crystal; space group; system; method; substitutional energy [eV]
La8CoCu2; C2/m; Cd substituting for Cu, 1 in 6; r²SCAN; -0.11
Ti5Nb3CN7; Cm; W substituting for Nb (site 2 of 2), 1 in 6; HSE; 2.04
Mg3VRh4; R-3m; Au substituting for Rh (next to 7 Mg, 6 Rh and 1 V), 1 in 16; r²SCAN+rVV10; 0.17
Ga4InAs2Sb3; Cm; substitutional P on the Sb site (P_Sb) (next to 4 Ga), 1 out of 9; r²SCAN; -0.30
Zr3O; P6322; substitutional Cl on the O site (Cl_O), 1 out of 6; SevenNet-0 (machine-learned potential); 4.25
V3Co; Pm-3n; Pt substituting for Co, 1 in 8; MACE-MPA-0 (machine-learned potential); -0.91
Sc2PBi; R-3m; Hf substituting for Sc, 1 in 14; GGA-PBEsol; 0.67
kesterite CZGeS; -; substitutional Pb on the Cu site (Pb_Cu) (site 1 of 2), 1 out of 8; PET-MAD-S 1.6 (machine-learned potential); 1.74